Calculated properties

| crystal | system | functional | remark | energy relative to the bulk monoclinic (P21/c) phase and free H2O at 0 K [meV per cation] | energy of the crystal that it was cut from relative to the bulk monoclinic (P21/c) phase [meV per cation] |
|---|---|---|---|---|---|
| a free-standing (201) film of 8 cation layers cut from antipolar orthorhombic (Pbca) HfO2 | indexed on a 10.0 × 5.2 × 5.0 Å cell, with 3 H2O taken up on each face per 74 Å² cell | LDA on r2SCAN+rVV10 geometries | not checked against measurements | 170.1 | 28.9 |